Computed values

In<sub>2</sub>OTe<sub>2</sub> in I4<sub>1</sub>md / r2SCAN / energy of formation -0.6 eV/atom
CsRbSe in P4/nmm / r2SCAN / energy of formation -1.3 eV/atom
SrAg2Al in R3m / MACE-MPA-0 (machine-learned potential) / energy of formation -0.2 eV/atom
TiScO in P4/nmm / LAK / energy of formation -2.1 eV/atom
AuBa<sub>2</sub>Si in R3m / PET-OMAD-S (machine-learned potential) / energy of formation -0.5 eV/atom
Al<sub>3</sub>As<sub>2</sub>P in Imm2 / PBEsol+D3 (remark: doubtful: it includes the strain energy of another functional's geometry) / energy of formation -0.5 eV/atom
SnZnCs<sub>2</sub> in Cmcm / HSE06 / energy of formation -0.2 eV/atom
BiNaK<sub>2</sub> in F-43m / mBEEF / energy of formation -0.4 eV/atom
PdMoTi<sub>2</sub> in P4/mmm / vdW-DF3-opt1 / energy of formation -0.5 eV/atom
Pt<sub>2</sub>PdTeS<sub>4</sub>Se in P1 / rVV10 / energy of formation -0.4 eV/atom
hexagonal β-CuCNS / LDA (remark: doubtful: it includes the strain energy of another functional's geometry) / energy of formation 0.1 eV/atom
ordered MgLaAgSi<sub>0.5</sub>Ge<sub>1.5</sub> in C2 / r²SCAN+SOC / energy of formation -0.6 eV/atom
Pb<sub>3</sub>Sn<sub>3</sub>C<sub>4</sub>Ge<sub>2</sub> in Cm / rev-vdW-DF2 (remark: doubtful: it includes the strain energy of another functional's geometry) / energy of formation 0.9 eV/atom
Sn<sub>2</sub>Sc<sub>6</sub>SiTe<sub>3</sub> in C2/m / r2SCAN / energy of formation -1.0 eV/atom
ordered Sr<sub>0.5</sub>Ca<sub>0.5</sub>TiO<sub>3</sub> in R3 / MS-B86bl / energy of formation -3.0 eV/atom
CdSc<sub>2</sub> in P6<sub>3</sub>/mmc / LDA / energy of formation -0.2 eV/atom
MgRaAsH in P3m1 / HSE06 / energy of formation -0.9 eV/atom
Bi<sub>2</sub>FeBa<sub>3</sub>O<sub>9</sub> in P-3m1 / r²SCAN+rVV10 (remark: doubtful: it includes the strain energy of another functional's geometry) / energy of formation -2.1 eV/atom
CrMnTaS<sub>6</sub> in Cm / rVV10 / energy of formation -0.9 eV/atom
Al<sub>2</sub>Be<sub>2</sub>Si<sub>2</sub>P<sub>3</sub>N<sub>3</sub> in P1 / HSE06 (remark: doubtful: it includes the strain energy of another functional's geometry) / energy of formation -0.7 eV/atom
PbCu<sub>2</sub>GeCl<sub>6</sub> in R-3 / MACE-MPA-0 (machine-learned potential) / energy of formation -0.8 eV/atom
Au<sub>3</sub>Na<sub>2</sub>KSbP in R3m / LDA / energy of formation -0.4 eV/atom
Ga<sub>3</sub>RuSc<sub>3</sub>Ge<sub>2</sub> in P-62m / HSE06 / energy of formation -0.8 eV/atom
RuTa<sub>2</sub> in I4/mmm / revTPSS / energy of formation -0.3 eV/atom
VCsTe<sub>3</sub> in C222<sub>1</sub> / vdW-DF-cx (remark: doubtful: it includes the strain energy of another functional's geometry) / energy of formation -0.6 eV/atom
CdHg3ZnTe5 in R3m / LDA / energy of formation -0.2 eV/atom
Ga<sub>2</sub>RhSc<sub>3</sub> in P4/mmm / PBEsol / energy of formation -0.8 eV/atom
NaPSe<sub>2</sub> in R3m / r²SCAN-L / energy of formation -0.4 eV/atom
ZnIn<sub>2</sub>Ba<sub>3</sub> in P4/mmm / r2SCAN / energy of formation -0.4 eV/atom
ordered Mg<sub>0.25</sub>Zn<sub>0.75</sub>SiAs<sub>2</sub> in P1 / r²SCAN+rVV10 / energy of formation -0.3 eV/atom
ZnNiCoSc<sub>3</sub> in I4/mmm / HSE06 / energy of formation -0.3 eV/atom
Sn<sub>2</sub>AuSb in R3m / HSE06 / energy of formation 0.0 eV/atom